First-principles data

- MgAu$_{2}$In$_{2}$ [P$\bar{3}$m1], temperature: melting, phases: both: ab initio molecular dynamics (r2SCAN, at a learned potential's melting point) V$_{solid}$ at the calculated melting point T$_{m}$ (ab initio MD) 22.03 Å³ per atom